First-principles data

r2SCAN on HSE06 geometries predicts that a boron vacancy in h-boron nitride (space group P6₃/mmc) (at the measured lattice, charge -1, spin 1, about D3h symmetry, nucleus: B with 3 N at 1.44 to 1.45 Å, 3.3 Å from the atom with the most spin, mean of 6 alike) has a quadrupole coupling eQVzz/h of ¹¹B of 3.76 MHz and a net spin on the atom (in its Voronoi cell) of 0.000 electrons.